DFT results

DD-PBE0 on HSE06 geometries predicts that Ge on Al's site next to Si on Al's site in α-Al2O3 in R-3c (charge -1, spin 1/2, about C3 symmetry, nucleus: Al with 6 O at 1.84 to 2.01 Å, 4.47 Å from the atom with the most spin, mean of 3 alike) (remark: this charge is never the stable one; the isotropic part lacks core polarization) has a ²⁷Al Fermi contact coupling A_iso of 4.74 MHz and a b(²⁷Al) = (A∥ − A_iso)/2 of 0.55 MHz.
HSE06 predicts that La on Hf's site next to W on Hf's site in monoclinic HfO2 in P21/c (charge -1, spin 1, about C1 symmetry, nucleus: O with 2 Hf at 2.05 to 2.09 Å and 1 W at 2.08 Å, 2.08 Å from the atom with the most spin) has an isotropic ¹⁷O hyperfine constant A_iso of 2.39 MHz, an electron–nuclear dipolar coupling constant T for ¹⁷O (A∥ = A_iso + 2T) of -2.62 MHz, an electric quadrupole interaction constant eQV_zz/h of O-17 of -3.06 MHz, an electric field gradient asymmetry parameter of 0.49, a local spin population from Voronoi analysis of 0.077 electrons and a net s-electron spin within the atom's projector augmented-wave sphere of -0.001 electrons.
RPBE on rescaled r2SCAN geometries gives the V_Al–Br complex in rhodium aluminide (RhAl) in Pm3̄m (remark: not checked against measurements; the small cell strains the interstitial, raising its energy) a common logarithm of the vacancy content per matrix atom that puts half of the Br in Br–vacancy complexes at 100 °C of -72.0, a common logarithm of the vacancy content per matrix atom that puts half of the Br in Br–vacancy complexes at 400 °C of -39.9 and a common logarithm of the vacancy content per matrix atom that puts half of the Br in Br–vacancy complexes at 800 °C of -25.0.
optB88-vdW on rev-vdW-DF2 geometries predicts that an ordered monolayer of the amine C4H11N (R-NH2 → RNH2*, R = butyl) on bare Ni(111) (5.5 molecules per nm², 2 per cell) (remark: not checked against measurements) has an average reaction energy per adsorbate (uncoated surface and gas as reference, negative = favourable) of -1.15 eV.
HISS gives Pt on Zr's site in monoclinic ZrO2 in P21/c (net spin 1 μB at charge +1 and 0 μB at charge 0) (remark: such values missed their lab check) a vertical emission energy for recombination of a conduction band electron with the defect in charge state +1 of 3.70 eV and a vertical excitation energy from the defect level to the CBM, initial charge state 0 of 5.96 eV.
r2SCAN gives Brᵢ in OsAl in Pm3̄m (most stable site, Br next to 2 Al and 4 Os) a Bader charge on Br of -0.76 e and a Bader atomic volume of bromine of 15.2 Å3.
PBE0-D3(BJ) on r2SCAN+rVV10 geometries predicts that one H2 molecule in non-crystalline Hf₂Si₂O₅N₂ (at one cell's lowest site, centred 2.5 Å from the nearest atom of the undisturbed glass, closest contact H to O 2.47 Å) (remark: not checked against measurements; a learned potential made the glass) has an E(host + dissolved gas) − E(host) − E(free gas) of 0.00 eV.
RPBE//rev-vdW-DF2 predicts that the cleavage of N₂H₄* into NH₂NH* and H* on the (111) face of iridium predosed with 2.5 Me-amd per square nanometre (1.61 nm² cell, Me-amd: N,N'-dimethylacetamidinate) (remark: any barrier to entering the layer is left out) has an apparent activation energy relative to the gas-phase reactant of 0.51 eV.
RPBE ΔSCF on r2SCAN+rVV10 geometries gives a C atom (bonded to H, 2 C and Ru; one of 3 alike) of intact adsorbed RuCp2 on clean (001) face of TiSi₂ in the C54 structure (coverage 0.64 per nm²) (remark: its lab check passed, but had no case like this; the thin slab distorts; the surface is metastable, as it has a lower form; partly dissociated, with a bond stretched by over 18%; a bond of the surface opens) a C 1s core-level binding energy relative to EF (calibrated against one experimental peak) of 284.19 eV.
rev-vdW-DF2 predicts that the TS geometry for migration of atomic nitrogen into Rh(100) (the most weakly bound atom of an adsorbed layer of 5.2 N atoms/nm² (3 per cell), with the others left on the surface, between its most stable site on the surface and that up to 2.15 Å deep) has a smaller of the two nitrogen normal-mode frequencies transverse to the reaction path with the host immobilized of 541 cm⁻¹ and a N vibrational frequency (higher of two transverse modes, frozen lattice) of 746 cm⁻¹.
PBEsol on rescaled r2SCAN geometries predicts that an unsupported nanowire of diameter 0.45 nm with its axis along [100], made of palladium monosilicide (PdSi) in Pnma (6 atoms per repeat, as Pd3Si3) (remark: this method missed its lab check on elements' work functions; partly reconstructed from the ideal cut; counted from a Fermi level inside its gap) has a work function of 4.39 eV.
r2SCAN on r2SCAN+rVV10 geometries gives a freestanding (101)-oriented tetragonal Hf₀.₅Zr₀.₅O₂ (P42/nmc) thin film with a thickness of 6 cation layers (indexed on a 3.6 × 3.6 × 5.2 Å cell, Hf and Zr in alternate planes, 1×2 cell, bare, doped with 2 Y for Hf and 1 O vacancy per 90 Å² cell, dopants in the outermost cation layer at the face with the lower vacuum level before doping) (remark: the same calculation in r2SCAN+rVV10 missed its lab check; the doped film is only metastable) an E_seg (vs. film center, negative = favorable) of -0.806 eV per Y.
PW6B95-D3(BJ)//ωB97X-D3(BJ) (ωB97X-V for some structures) predicts that the homogeneous gas reaction in which Ru(C₆H₆) oxidatively adds PH₃ to afford RuH(C₆H₆)(PH₂) (remark: the same calculation in ωB97M-V missed its lab check on activation energies) has an activation enthalpy ΔH‡ at 298 K for the singlet pathway from isolated reactants of -110.5 kJ/mol.
r2SCAN predicts that an O atom (neighbours Ga at 1.91 Å (which has 4 O), Ga at 1.93 Å (5 O), In at 2.05 Å (5 O); 1.44 Å from the defect) at an O vacancy (charge +2; the missing O was bonded to 1 In and 2 Ga; nearest metals Ga at 1.7 Å, Ga at 2.0 Å, In at 2.5 Å, Ga at 3.0 Å and Ga at 3.0 Å) in a-InGaO (In:Ga = 1:2) (remark: not checked against measurements; a learned potential made the glass; without the cell's charged background, about 0.2 eV higher per unit of positive charge; with the core hole its sign may differ) has an O 1s XPS binding energy shift (initial-state approximation) referenced to the mean of all O sites in the defect-free film of 0.55 eV and an initial-state O 1s core-level shift (CLS) from the same atom's binding energy in the pristine structure of 0.97 eV.
r2SCAN+rVV10 gives a gain peak (mostly the Si-H stretch of SiH bonded to two Ge and Si) in the infrared difference spectrum (after less before, reacting groups only, field normal to the surface, 20 cm-1 line width) of the step SiH3CH3(g) → SiH2CH3* + H* (at the two atoms of one dimer (bare Si and bare Si)) on clean Si0.5Ge0.5(001)-2×1 (2.5 nm² cell) (remark: not checked against measurements; the product may have lower forms) a height-matched single-line IR intensity gained per simulation cell of 12 km/mol.
HSE06 gives Gd(Sr) in cubic strontium titanium oxide in Pm3̄m (with the pure elements as reservoirs) (remark: the guest's 4f shell is frozen; not checked against measurements) a ΔHf (EF = E_VBM + Eg/2) of -2.17 eV, a lowest-formation-energy charge state at midgap of 1 e and a formation energy E_f of the defect with charge +1 for a Fermi level at the top of the valence band of -3.83 eV.